wurtzite-derived MoZn3N4 by r2SCAN meta-GGA -> Bader volume averaged over Zn sites 10.6 Å^3, Bader volume averaged over Mo sites 11.2 Å^3, Bader volume averaged over N sites 13.4 Å^3
Al3Sr3Ge2 [Cmcm, no. 63] by r2SCAN meta-GGA -> Bader volume averaged over Sr sites 21.4 Å^3, Bader volume averaged over Al sites 23.7 Å^3, Bader volume averaged over Ge sites 39.3 Å^3
PtMnSc2C [P4/mmm, no. 123] by r2SCAN meta-GGA -> Bader volume averaged over Sc sites 10.1 Å^3, Bader volume averaged over Mn sites 13.1 Å^3, Bader volume averaged over Pt sites 30.4 Å^3, Bader volume averaged over C sites 13.4 Å^3
C7H14N4O5S [P1, no. 1] by r²SCAN+rVV10 -> Bader volume averaged over C sites 6.5 Å^3, Bader volume averaged over H sites 3.8 Å^3, Bader volume averaged over O sites 15.1 Å^3, Bader volume averaged over N sites 12.5 Å^3, Bader volume averaged over S sites 33.4 Å^3
Ru3V [Pmm2, no. 25] by r2SCAN meta-GGA -> Bader volume averaged over V sites 9.4 Å^3, Bader volume averaged over Ru sites 14.8 Å^3
beta-molybdenum digermanide [I4/mmm, no. 139] by r2SCAN meta-GGA -> Bader volume averaged over Mo sites 15.1 Å^3, Bader volume averaged over Ge sites 15.0 Å^3
Zr2AlSn3 [Amm2] by r2SCAN meta-GGA -> Bader volume averaged over Zr sites 16.6 Å^3, Bader volume averaged over Al sites 16.9 Å^3, Bader volume averaged over Sn sites 26.8 Å^3
Sc6Sn2CN [P4/mmm] by r2SCAN meta-GGA -> Bader volume averaged over Sc sites 11.7 Å^3, Bader volume averaged over Sn sites 38.9 Å^3, Bader volume averaged over C sites 17.4 Å^3, Bader volume averaged over N sites 15.0 Å^3
RuY2Ca [P4/mmm, no. 123] by r2SCAN meta-GGA -> Bader volume averaged over Ca sites 21.9 Å^3, Bader volume averaged over Y sites 28.1 Å^3, Bader volume averaged over Ru sites 34.0 Å^3
CuN4S4Cl2 [Pnma, no. 62] by r²SCAN+rVV10 -> Bader volume averaged over Cu sites 10.4 Å^3, Bader volume averaged over N sites 15.6 Å^3, Bader volume averaged over S sites 17.9 Å^3, Bader volume averaged over Cl sites 27.0 Å^3
GaCoNb [P6_3/mmc, no. 194] by r2SCAN meta-GGA -> Bader volume averaged over Nb sites 14.2 Å^3, Bader volume averaged over Co sites 13.7 Å^3, Bader volume averaged over Ga sites 14.8 Å^3
NbTaGe4 [C2/m, no. 12] by r2SCAN meta-GGA -> Bader volume averaged over Ta sites 15.0 Å^3, Bader volume averaged over Nb sites 14.5 Å^3, Bader volume averaged over Ge sites 16.9 Å^3